| crystal | case | theory | remark | result |
|---|---|---|---|---|
| low-cristobalite SiO2 (101) facet terminated by single silanols at 4.9/nm² | Cl atom (bonded to Nb; Cl-Nb 2.26 Å) of intact adsorbed NbCl5, adsorbed at an areal density of 0.61/nm² | PBEsol ΔSCF on r2SCAN+rVV10 geometries | not checked against measurements | core-level Cl 2p3/2 binding-energy shift (relative to Cl bonded to Nb in gaseous NbCl5, a mean over 5 such atoms) -0.61 eV |
| hydroxylated monoclinic HfO2(001), with 7.6 bridging OH per nm² | Cl atom (in Cl5Si2; bonded to Si, and to Hf of the surface) of the adsorbed product of the step O-H* + Si2Cl6 → O-Si(SiCl3)Cl2* + HCl (SiCl3 = trichlorosilyl), coverage 0.95 per nm² | PBEsol ΔSCF on r2SCAN+rVV10 geometries | not checked against measurements; the product may have lower forms | core-level Cl 2p3/2 binding-energy shift (relative to Cl bonded to Si in gaseous Si2Cl6) -1.82 eV |
| adsorbate-free Rh(111) | Cl atom (bonded to W) of intact adsorbed WCl5, adsorbed at an areal density of 1.01/nm² | r2SCAN ΔSCF on r2SCAN+rVV10 geometries | not checked against measurements; includes a rearrangement of the slab; may be in another magnetic state; at best metastable, as a reacted form is lower; a charge-transfer final state, so the main line may lie higher; may include a change of magnetic state | core-level Cl 2p3/2 binding-energy shift (relative to Cl bonded to H in gaseous HCl, after adding the adsorbate-free surface's work function) -4.81 eV; final-state (screening) part of the Cl 2p3/2 shift (relative to Cl bonded to H in gaseous HCl, after adding the adsorbate-free surface's work function) -4.18 eV |